DFT results

At the DSH level, tetragonal VPO5 (oxovanadium(V) phosphate) [P4/nmm, No. 129] (P4/n symmetry prior to optimization) shows a calculated energy gap of 4.30 eV.
At the HSE06 level, trigonal SbBr3 (antimony(III) bromide) [P-31m, No. 162] shows a calculated energy gap of 2.76 eV.
According to HSE06+D3, triclinic BiSbS4 [P1, No. 1] (remark: doubtful: the cells may differ in a second way, such as a distortion that only some of them made, so their differences needn't come from the stated change) has a calculated energy gap of 1.81 eV.
According to B1WC, monoclinic Rb2Se5 [C2/m, No. 12] has a calculated energy gap of 1.69 eV.
At the HSE06 level, monoclinic ordered Sr2Zn0.5Cd0.5O3 [C2/m, No. 12] (P = 2 GPa) shows a calculated energy gap of 2.18 eV.
According to r²SCAN, orthorhombic MgLa2Co2 [Cmmm, No. 65] (+2.4% [001] uniaxial strain) has a calculated energy gap of 0.00 eV.
At the HSE12s level, Ti3VMo4Pd4 [P-1] shows a calculated energy gap of 0.00 eV.
According to rev-vdW-DF2, hexagonal HfPo [P6_3/mmc, No. 194] has a calculated energy gap of 0.00 eV.